Simulation summary

| formula | case | theory | remark | result |
|---|---|---|---|---|
| a-In-Zn-O (cation ratio In:Zn = 5:1) | O atom (bonded to 3 In and 1 Zn; 3.57 Å from the defect) at interstitial H (charge +1; as a hydroxyl; nearest metals In at 2.6 Å, In at 2.8 Å, In at 2.9 Å, In at 2.9 Å and In at 3.1 Å) | HSE06 on r²SCAN geometries | such values missed their lab check; a learned potential made the glass | NQCC C_Q for ¹⁷O -2.32 MHz |
| a-In2O3 | O atom (bonded to 4 In at 2.15 to 2.36 Å), non-defective cell, melt-quench realization 5 | HSE06 on r²SCAN geometries | such values missed their lab check; a learned potential made the glass | NQCC C_Q for ¹⁷O 1.17 MHz |
| a-Ga-Zn-O (cation ratio Ga:Zn = 5:1) | O atom (bonded to 3 Ga; 2.89 Å from the defect) at an O vacancy (charge 0; the missing O was bonded to 3 Ga; nearest metals Ga at 1.5 Å, Ga at 1.6 Å, Ga at 2.1 Å, Ga at 3.6 Å and Ga at 3.7 Å) | LAK on r²SCAN geometries | such values missed their lab check; a learned potential made the glass | NQCC C_Q for ¹⁷O 4.77 MHz |
| a-In-Ga-O (cation ratio In:Ga = 1:2) | O atom (bonded to 2 In and 1 Ga; 1.59 Å from the defect) at interstitial H (charge +1; as a hydroxyl; nearest metals In at 2.5 Å, In at 2.5 Å, In at 2.7 Å, Ga at 2.7 Å and Ga at 2.7 Å) | r2SCAN | such values missed their lab check; a learned potential made the glass | NQCC C_Q for ¹⁷O 3.96 MHz; EFG asymmetry parameter η 0.54 |
| amorphous InGaZnO4 cooled from the melt at 3 K/ps | O atom (bonded to 1 In and 2 Ga; 2.68 Å from the defect) at interstitial H (charge +1; as a hydroxyl; nearest metals Ga at 2.2 Å, Zn at 2.4 Å, Zn at 2.4 Å, Zn at 2.5 Å and In at 2.7 Å) | LAK on r²SCAN geometries | such values missed their lab check; a learned potential made the glass | NQCC C_Q for ¹⁷O 5.38 MHz |
| a-Ga-Zn-O (cation ratio Ga:Zn = 1:1) | O atom (bonded to 1 Ga and 2 Zn at 1.84 to 1.99 Å), non-defective cell, melt-quench realization 5 | r2SCAN | such values missed their lab check; a learned potential made the glass | NQCC C_Q for ¹⁷O 4.52 MHz; EFG asymmetry parameter η 0.37 |
| a-In-Ga-O (cation ratio In:Ga = 3:1) | O atom (bonded to 2 In and 1 Ga; 3.26 Å from the defect) (the higher in coupling of 2 such) at two interstitial H from a split H2 (charge 0; as one H on metal and a hydroxyl; the metals nearest to either H are In at 1.9 Å, In at 2.4 Å, Ga at 2.4 Å, In at 2.5 Å and In at 2.9 Å) | LAK on r²SCAN geometries | such values missed their lab check; a learned potential made the glass | NQCC C_Q for ¹⁷O 5.10 MHz |
| amorphous In-Zn oxide (In:Zn = 2:1) | O atom (bonded to 3 In and 1 Zn at 2.04 to 2.27 Å), defect-free, quenched sample 8 | HSE06 on r²SCAN geometries | such values missed their lab check; a learned potential made the glass | NQCC C_Q for ¹⁷O 2.42 MHz |
| amorphous In-Ga oxide (In:Ga = 1:5) | O atom (bonded to 2 In and 2 Ga; to 1 In and 2 Ga without the defect; 3.03 Å from the defect) at interstitial H (charge -1; as H on metal; nearest metals Ga at 1.5 Å, In at 2.3 Å, Ga at 2.3 Å, Ga at 3.5 Å and Ga at 3.5 Å) | HSE06 on r²SCAN geometries | such values missed their lab check; a learned potential made the glass; usually not the lowest form at this charge; includes a lasting rearrangement of the glass | NQCC C_Q for ¹⁷O -4.98 MHz |
| a-Ga-Zn-O (cation ratio Ga:Zn = 1:5) | O atom (neighbours Zn at 1.92 Å (which has 3 O), Zn at 1.99 Å (4 O), Zn at 2.00 Å (4 O), Zn at 2.06 Å (3 O); 2.91 Å from the defect) at an O vacancy holding two H (charge 0; as two H on metals; the missing O was bonded to 2 Ga and 1 Zn; nearest metals Ga at 1.8 Å, Zn at 2.0 Å, Ga at 2.8 Å, Zn at 3.2 Å and Zn at 3.3 Å) | HSE06 on r²SCAN geometries | such values missed their lab check; a learned potential made the glass; includes a lasting rearrangement of the glass; the sign means little, as η is near 1 | NQCC C_Q for ¹⁷O -2.26 MHz; EFG asymmetry parameter η 0.98 |
| amorphous mixed oxide of indium, gallium and zinc in the atomic proportions 2:3:1 | O atom (bonded to 1 In, 1 Ga and 1 Zn; 2.51 Å from the defect) at an O vacancy holding one H (charge -1; as H on metal; the missing O was bonded to 1 In, 1 Ga and 1 Zn; nearest metals In at 1.8 Å, Zn at 2.1 Å, Ga at 2.3 Å, In at 3.2 Å and In at 3.3 Å) | r2SCAN | such values missed their lab check; a learned potential made the glass; it may ionize in a larger cell; metals trap two of the electrons, and in HSE06 such forms are almost never as stable as charge +1; includes a lasting rearrangement of the glass; the sign means little, as η is near 1 | NQCC C_Q for ¹⁷O -3.31 MHz; EFG asymmetry parameter η 0.97 |
| amorphous mixed oxide of indium, gallium and zinc in the atomic proportions 2:1:3 | O atom (bonded to 1 In and 2 Zn; to 1 In and 3 Zn without the defect; 2.70 Å from the defect) at interstitial H (charge -1; as H on metal; nearest metals Zn at 1.6 Å, Zn at 1.7 Å, Zn at 2.8 Å, Zn at 2.8 Å and Ga at 3.0 Å) | HSE06 on r²SCAN geometries | such values missed their lab check; a learned potential made the glass; usually not the lowest form at this charge | NQCC C_Q for ¹⁷O 4.08 MHz |
| amorphous mixed oxide of indium, gallium and zinc in the atomic proportions 1:2:1 | O atom (bonded to 3 Ga; 2.81 Å from the defect) at an O vacancy holding one H (charge +1; as H on metal; the missing O was bonded to 1 In and 2 Ga; nearest metals Ga at 1.8 Å, Ga at 2.2 Å, In at 3.3 Å, In at 3.4 Å and Ga at 3.5 Å) | HSE06 on r²SCAN geometries | such values missed their lab check; a learned potential made the glass | NQCC C_Q for ¹⁷O 5.72 MHz |
| amorphous In-Ga-Zn oxide (In:Ga:Zn = 2:1:1) | O atom (neighbours Ga at 1.83 Å (which has 4 O), In at 2.09 Å (5 O), In at 2.18 Å (6 O); 2.47 Å from the defect) at an O vacancy with one H 2.6 Å away (charge -1; as H on metal; the missing O was bonded to 3 In; the metals nearest to the vacant site are In at 1.7 Å, In at 1.8 Å, In at 2.3 Å, In at 3.1 Å and Ga at 3.4 Å) | HSE06 on r²SCAN geometries | such values missed their lab check; a learned potential made the glass; it may ionize in a larger cell; metals trap two of the electrons, and in HSE06 such forms are almost never as stable as charge +1 | NQCC C_Q for ¹⁷O 5.11 MHz; EFG asymmetry parameter η 0.29 |
| a-Ga-Zn-O (cation ratio Ga:Zn = 1:2) | O atom (bonded to 1 Ga and 2 Zn; 3.60 Å from the defect) at interstitial H (charge +1; as a hydroxyl; nearest metals Zn at 2.4 Å, Zn at 2.5 Å, Ga at 2.6 Å, Zn at 2.7 Å and Ga at 3.4 Å) | r2SCAN | such values missed their lab check; a learned potential made the glass; includes a lasting rearrangement of the glass | NQCC C_Q for ¹⁷O 3.87 MHz; EFG asymmetry parameter η 0.35 |
| a-In-Zn-O (cation ratio In:Zn = 1:2) | O atom (neighbours Zn at 1.96 Å (which has 4 O), In at 2.06 Å (5 O), Zn at 2.20 Å (4 O), In at 2.38 Å (6 O); 2.43 Å from the defect) at interstitial H (charge -1; as H on metal; nearest metals Zn at 1.7 Å, Zn at 2.0 Å, In at 2.0 Å, In at 2.8 Å and Zn at 3.3 Å) | r2SCAN | such values missed their lab check; a learned potential made the glass; it may ionize in a larger cell; usually not the lowest form at this charge | NQCC C_Q for ¹⁷O -3.72 MHz; EFG asymmetry parameter η 0.38 |